- orthorhombic Al4CO4 in Cmc2_1, no. 36, +1% strain applied along the [010] axis: r²SCAN longest distance from C to its first shell of neighbours 1.958 Å, mean transverse strain -0.261 %
- monoclinic ordered Si1.5Ge0.5C3 in Cm, no. 8, +1.5% (100) biaxial strain: HSE06 longest distance from C to its first shell of neighbours 1.944 Å, strain normal to the (100) plane -0.591 %
- orthorhombic C2N2 in Pbca, no. 61, at p = 2 GPa: HSE06+D3 longest distance from C to its first shell of neighbours 1.152 Å, change in volume -16.58 %
- orthorhombic SiC in Cmmm, no. 65: r²SCAN+D3(BJ) longest distance from C to its first shell of neighbours 1.369 Å
- VW2CN2 in C2, at 5 GPa: r²SCAN longest distance from C to its first shell of neighbours 2.160 Å, change in volume -1.252 %
- orthorhombic Co2C in Pnnm, no. 58, -2.4% strain applied along the [100] axis: r²SCAN longest distance from C to its first shell of neighbours 1.887 Å, mean transverse strain 0.868 %